Simulation summary

C5 Fe1 O5 [C2/c, monoclinic], biaxially strained by +1% in the (001) plane / GW (G₀W₀@r2SCAN) / calculated direct band gap 6.414 eV
C2 Hf5 P2 Zr1 [Amm2, orthorhombic], biaxially strained by +3% in the (100) plane, cell otherwise fixed / vdW-DF-C09 / density of states N(E) averaged over approximately E_F ± 0.2 eV 0.390 states/eV per atom